compound	symmetry	method	enthalpy of formation [eV/atom]
CdAsP	I212121	HSE	-0.13